Q: What does B2GP-PLYP-D3(BJ)//ωB97X-D3(BJ) give for the gas-phase dissociative ionization e⁻ + Rh(Me-amd)(cod) → Rh(Me-amd)⁺ + cod + 2 e⁻ (Me-amd: N,N'-dimethylacetamidinato, cod: 1,5-cyclooctadiene) (remark: not checked against measurements)?
A: The thermodynamic energy threshold E_thr at 0 K is 10.51 eV.

Task: estimate the r²SCAN result for an O atom (bonded to 3 In; 3.07 Å from the defect) at an O vacancy holding two H (charge 0; as two H on metals; the missing O was bonded to 3 In and 1 Zn; nearest metals In at 2.0 Å, In at 2.5 Å, Zn at 2.5 Å, In at 2.7 Å and In at 2.8 Å) in amorphous In-Ga-Zn-O (In:Ga:Zn = 5:1:3) (remark: such values missed their lab check; a learned potential made the glass; includes a lasting rearrangement of the glass).
Answer: ¹⁷O QCC (C_Q) 6.02 MHz and electric-field-gradient (EFG) asymmetry η 0.44

Q: What does optB88-vdW//rev-vdW-DF2 give for the dissociation of adsorbed CH3C(CH)CH2 into adsorbed CH2C(CH)CH2 and H on the Al/Rh-terminated RhAl(110) surface (remark: the same calculation in rev-vdW-DF2 missed its lab check)?
A: The activation barrier relative to the adsorbed reactant is 0.97 eV.

Q: What does r²SCAN give for the coincidence interface of Ru(0001) with N-terminated TiN(111) (near-coincidence 16:13 cell, rotated through 13.9°, TiN layer under 0.3% and 0.3% in-plane strain) (remark: this method missed its lab check; an idealized interface)?
A: The W_ad is 2.63 J/m2.

Task: estimate the r2SCAN+rVV10 result for the etch step (*Ge)2(*SiCl)GeCl + HCl(g) → (*Ge)(*SiCl)GeCl2 + *GeH (HCl breaking the Ge-Ge back bond) on Si0.5Ge0.5(100)-(2×1), with one Cl on each dimer atom (at the Ge that starts bonded to Cl at 2.16, Ge at 2.44, Ge at 2.45 and Si at 2.47 Å, whose 2.45 Å bond breaks, 1.22 nm² cell) (remark: one random arrangement of the alloy).
Answer: zero-point vibrational energy (ZPVE) correction to the barrier height from the adsorbed state -0.06 eV, ΔZPE (separated reactants → TS) -0.04 eV, ΔE_ZPE of adsorption into the pre-reaction state 0.02 eV and change in zero-point energy from the separated reactants to the product 0.05 eV

Task: estimate the rev-vdW-DF2 result for the reaction CoH(PF3)4(g) + SiCl4(g) + 3/2 H2(g) → CoSi(s) + 4 PF3(g) + 4 HCl(g) (remark: this method missed its lab check, putting depositions too far uphill).
Answer: electronic reaction energy ΔE_r 3.85 eV, reaction Gibbs energy at 200 °C with all gaseous species at partial pressures of 1 bar 0.16 eV, reaction Gibbs energy at 300 °C with all gaseous species at partial pressures of 1 bar -0.55 eV and reaction Gibbs energy at 400 °C with all gaseous species at partial pressures of 1 bar -1.25 eV

Q: What does r²SCAN give for C on Si's site next to P on Si's site in 4H-SiC (P63mc) (4H polytype, charge +1, C1 symmetry, local vibrational mode: the 7th highest of 7, in a phonon gap)?
A: The fractional contribution to the mode kinetic energy from one C neighbor 1.72 Å from the defect's C is 0.40, the proportion of the vibrational mode's kinetic energy localised on the phosphorus of the defect is 0.08, the kinetic energy fraction of the mode localized on a C neighbor at 1.84 Å from the defect P is 0.04 and the proportion of the vibrational mode's kinetic energy localised on the carbon of the defect is 0.03.

Q: What does PBEsol + Landauer transport give for N solute at the bcc Mo Σ7 (321)[-111] STGB (interstitial segregant, 2.69 atoms/nm² of boundary) (remark: the same calculation in r2SCAN missed its lab check on pure metals' clean boundaries; may not be converged)?
A: The RA_doped − RA_clean is 0.114 fΩ m², the RA product is 0.852 fΩ m², the mean reflection coefficient for electrons is 51.2 % and the Landauer conductance per unit area is 0.6010 ×10¹⁵ S/m².

Q: What does r2SCAN ΔSCF on r2SCAN+rVV10 geometries give for a C atom (in C8H25N4Sn; bonded to 3 H and N; one of 8 alike) of reacted Sn(NMe2)4 (turned into C8H25N4Sn (with H from the slab, on Hf and O)) on amorphous HfO2 with 6.7 OH per nm² (coverage 0.84 per nm²) (remark: its lab check passed, but had no case like this; one small patch, and a learned potential made the glass; other products may be lower)?
A: The C 1s core-electron binding energy (CEBE) from the adsorbate-free substrate's vacuum level on a scale anchored to one measured line is 290.39 eV.

Q: What does r2SCAN on r2SCAN+rVV10 geometries give for one triplet O2 molecule in hydrogenated amorphous silicon nitride (SiN:H) with 20% H (modelled as Si44N62H26) (at one cell's lowest site, centred 2.55 Å from the nearest atom of the undisturbed glass, closest contact O to H 2.61 Å) (remark: not checked against measurements; the glass is a bond-switching model; the search can miss sites where the gas takes an electron or reacts)?
A: The solution energy (relative to the free gas, negative if bound) is -0.11 eV.

Q: What does r2SCAN+rVV10 give for the reaction aniline → C6H6N* + H* (by C-H scission) on clean (10-10) surface of ruthenium (0.92 nm² surface unit cell) (remark: r2SCAN+rVV10's magnetism here may be an artefact)?
A: The C–H separation at the saddle point for the bond that breaks is 1.51 Å, the lower limit of the transition-state imaginary frequency is 928 cm^-1 and the ΔZPE‡ relative to the separated reactants is -0.19 eV.

Task: estimate the harmonic transition-state theory on optB88-vdW//rev-vdW-DF2 result for the reaction Rh(cod)(Cp)* → Rh(cod)* + (Cp)* on Rh(111) precovered with 5.1 H per nm² (1.57 nm² cell, cod: 1,5-cyclooctadiene) (remark: the same calculation in rev-vdW-DF2 missed its lab check on clean surfaces' barriers; the path may rise further; only an estimate, as no saddle converged; may be too fast, as any rise to the separated fragments isn't counted).
Answer: log10 of the forward rate coefficient in s⁻¹ at 200 °C 8.0, log10 of the forward rate coefficient in s⁻¹ at 300 °C 8.8 and log10 of the forward rate coefficient in s⁻¹ at 400 °C 9.3

Q: What does transition-state theory on r2SCAN+rVV10 give for the reaction O-H* + RuCpEt(CO)2 → O-Ru(C5H5)(CO)2* + C2H6 (RuCpEt(CO)2 = dicarbonyl(cyclopentadienyl)(ethyl)ruthenium) at a full inhibitor layer of (dimethylamino)trimethylsilane (bound by SiMe3(NMe2) + H* → SiC3H9* + C2H7N; 2.8 per nm²), less one molecule per cell, on amorphous SiO2 with 4.1 OH/nm² (1.45 nm² periodic slab, gas held at 10 Pa) (remark: not checked against measurements; a spectator ligand has slipped on or left its metal; one patch of a glass that a learned potential made; the slab has a lower form; with estimated vibrations)?
A: The log10 of the net rate per site in s⁻¹ at 150 °C, for this reaction in the absence of competing ones is -24.9, the log10 of the net rate per site in s⁻¹ at 250 °C, for this reaction in the absence of competing ones is -20.4 and the log10 of the net rate per site in s⁻¹ at 350 °C, for this reaction in the absence of competing ones is -17.3.

Q: What does HSE give for C14 HfAl2 (r2SCAN-relaxed structure)?
A: The ⟨v_F⟩ is 4.86 ×10⁵ m/s.

Task: estimate the HSE06 on r2SCAN geometries result for InP (F-43m) with a substitutional germanium concentration of 1.2×10²¹ cm⁻³ (6.25% of the phosphorus sublattice) (without spin-orbit coupling, r2SCAN+rVV10 cell size and shape kept as before doping, periodically spaced neutral dopants) (remark: not checked against measurements).
Answer: hole–dopant coupling strength (RMS matrix element × cell volume, Δk = 0.76 Å⁻¹, 0.25 eV from the VBM) 170 eV Å³

Task: estimate the RPBE on r2SCAN+rVV10 geometries result for one Ti atom on free-standing monolayer h-BN with a single B vacancy, at 4% biaxial tension (remark: not checked against measurements; leaving the opening costs more).
Answer: barrier to cross the sheet from its landing position 0.76 eV

Q: What does r2SCAN+rVV10 give for the reaction Si-N + H2 → Si-H + H-N of one molecule with one Si-N bond in Si3N4 in the amorphous state (for one representative 1.75 Å Si–N bond, attacked Si coordinated by 4 N, leaving N by 3 Si, at 113° and 123° to the breaking bond) (remark: a learned potential made the glass)?
A: The zero-point energy correction to the pre-reaction complex energy (relative to the free gas and the empty glass) is 0.20 eV.

Q: What does GGA-PBEsol give for the band of the scissor of SiH2 bonded to two Si (mixed with the scissor of SiH2 bonded to Si; one mode per cell) at the reacting site after the step Si2H6(g) → Si2H5* + H* (at the two atoms of one dimer (bare Si and bare Si)) on clean Si0.75Ge0.25(001)-2×1 (2.4 nm² supercell) (remark: the product may have lower forms)?
A: The ν̃_harm is 861 cm^-1.

Q: What does PBEsol on HSE06 geometries give for a vacancy of Ge in diamond-cubic Ge (Fd-3m) (at the measured lattice, charge -1, spin 1/2, about Cs symmetry, nucleus: Ge with 3 Ge at 2.48 to 2.57 Å, 3.49 Å from the atom with the most spin, mean of 2 alike) (remark: probably depends on the cell's size; sensitive to the k-mesh; the isotropic part lacks core polarization)?
A: The isotropic component of the germanium-73 hyperfine tensor is -17.1 MHz and the b(⁷³Ge) (hyperfine tensor with A∥ = a + 2b) is -1.24 MHz.

Q: What does r2SCAN-D4//ωB97X-D3(BJ) give for the gas-phase dissociative electron attachment e⁻ + SeHF → SeF⁻ + H (remark: not checked against measurements)?
A: The thermodynamic energy threshold E_thr at 0 K is 0.85 eV.

Q: What does ωB97M-V without VV10//ωB97X-D3(BJ) give for gaseous AlMe2(OSiH3) (name: dimethyl(siloxo)aluminium)?
A: The molecular dipole moment is 1.29 D.

Q: What does r2SCAN with HSE06 band edges give for the point defect As_N in cubic boron nitride (atoms exchanged with reservoirs of the pure elements) (remark: not converged with the cell's size; not checked against measurements)?
A: The defect formation energy at mid-gap is 10.04 eV and the q minimizing the formation energy E_f(q) at E_F = E_g/2 above the VBM is 0.00 e.

Q: What does LC-ωPBE-D3(BJ)/SMD//B3LYP-D4 give for Ge-H bond cleavage in Ge(SiH3)(OH)2-H (SiGe cluster model) by aqueous OH⁻ (explicit solvation by 3 further H2O, 1 mol dm⁻³ etchant, by an associative mechanism) (remark: this method missed its lab check; ωB97M-V's barriers for Ge and SiGe are far above those from measured etch rates)?
A: The Gibbs energy of activation at 25 °C taken as the largest increase from the reactants or any preceding minimum is 96.1 kJ mol⁻¹ and the lg(k/s⁻¹) per bond from Eyring theory at 25 °C and c(etchant) = 1 mol/L is -4.0.

Q: What does r²SCAN give for Li in an interstitial site at the coherent twin boundary with (111) twin plane in indium(III) arsenide (F-43m) (rotational twin, charge state +1)?
A: The Q_Bader(Li), lowest-energy fault site is 0.88 e, the distance between lithium and its closest atom at the energetically most favorable site in the fault is 2.638 Å, the lithium Bader net charge away from the fault (bulk-like site) is 0.88 e and the nearest-neighbor distance of Li far from the fault is 2.639 Å.

Q: What does GGA-PBEsol give for Ce-substituted Hf0.5Zr0.5O2 with the tetragonal P42/nmc structure and an Ce cation fraction of 37.5% (0 GPa, Ce12Hf10Zr10O64 quasirandom supercell, single configuration)?
A: The shortest axis of the pseudocubic unit cell is 5.195 Å, the median of the three pseudocubic lattice parameters is 5.199 Å and the longest cell edge in the pseudocubic setting is 5.253 Å.

Q: What does LDA on r2SCAN+rVV10 geometries give for a free-standing (001) film of 2 cation layers cut from polar orthorhombic (Pca21) Hf0.5Zr0.5O2 (polar axis c, Hf and Zr in alternate planes, with 1 × (F⁻ added on the positive face and O replaced by F on the negative face) per 26 Å² cell) (remark: not checked against measurements; it may have no barrier to the lower form; rough, as the bare film leaves this phase; only metastable)?
A: The per-pair energy of placing charges on the bare film's surfaces by reaction with HF and elimination of H2O (negative means energetically favourable) is -1.830 eV.

Task: estimate the harmonic transition-state theory on r2SCAN+rVV10//rev-vdW-DF2 result for the reaction SiN(CH3)2(a) → N(CH3)2(a) + Si(a) on CoSi2(111) (Si termination) (remark: the same calculation in rev-vdW-DF2 missed its lab check on barriers; the saddle has no imaginary mode on a rigid slab).
Answer: log10 of the forward rate coefficient in s⁻¹ at 200 °C 5.6, log10 of the forward rate coefficient in s⁻¹ at 300 °C 6.8, log10 of the forward rate coefficient in s⁻¹ at 400 °C 7.7 and log10(k_rev/s⁻¹) at 300 °C, per site at unit coverages 9.2

Q: What does r2SCAN+rVV10 give for Sr-doped tetragonal (P42/nmc) Hf0.5Zr0.5O2 with Sr on 3.12% of cation sites and compensating vacancies on 1.56% of O sites (in-plane cell vectors of the polar phase's (001) plane scaled by +1% biaxial strain, own orientation of lowest energy, one special quasi-random Zr16Hf15SrO63 cell) (remark: the tetragonal cell is distorted, and is tetragonal only on average)?
A: The effective coordination number of Sr is 6.8, the mean bond distance of Sr to its bonded neighbours is 2.469 Å, the effective coordination number of Hf is 6.2, the mean bond distance of Hf to its bonded neighbours is 2.116 Å, the effective coordination number of Zr is 6.4 and the mean bond distance of Zr to its bonded neighbours is 2.140 Å.

Task: estimate the ωB97M-V//ωB97X-D3(BJ) result for gaseous AlMe2(Me-amd) (name: (N,N'-dimethylacetamidinato)dimethylaluminium) (remark: the ion is at best metastable).
Answer: C-centred 2p character of the orbital holding the additional electron in the structurally relaxed anion 41 %, N-centred 2p character of the orbital holding the additional electron in the structurally relaxed anion 25 %, H-centred 1s character of the orbital holding the additional electron in the structurally relaxed anion 12 %, C-centred 2s character of the orbital holding the additional electron in the structurally relaxed anion 6 %, Al-centred 3p character of the orbital holding the additional electron in the structurally relaxed anion 5 % and fraction of the relaxed anion's excess-electron orbital outside the occupied free-atom shells 11 %

Q: What does transition-state theory on rev-vdW-DF2//r2SCAN+rVV10 give for methanesulfonic acid adsorbed on clean (111) surface of copper (0.88 nm² periodic slab, gas held at 10 Pa) (remark: this method missed its lab check on desorption)?
A: The log₁₀ of the equilibrium fractional surface coverage of the undissociated molecule at 250 °C, reactions excluded is -8.0.

Q: What does r2SCAN+rVV10 give for one Na atom on unsupported monolayer 1H-MoS2 with a 21.8° tilt boundary of pentagon-heptagon pairs, Mo-Mo bonded (at the first-order saddle point of the penetration path)?
A: The atom-to-midplane distance of the sheet is 0.00 Å, the Bader charge on the Na atom is 0.74 e, the shortest Na-Mo distance is 2.48 Å, the shortest Na-S distance is 2.51 Å and the deformation energy of the sheet is 1.61 eV.

Q: What does r²SCAN give for an O atom (bonded to 1 In and 3 Zn; 3.32 Å from the defect) at interstitial H (charge +1; as a hydroxyl; nearest metals Zn at 2.2 Å, Zn at 2.3 Å, In at 2.4 Å, Zn at 2.8 Å and In at 2.9 Å) in amorphous ternary oxide containing indium and zinc in a mole ratio of 1 to 1 (remark: such values missed their lab check; a learned potential made the glass)?
A: The ¹⁷O QCC (C_Q) is -1.71 MHz and the electric-field-gradient (EFG) asymmetry η is 0.62.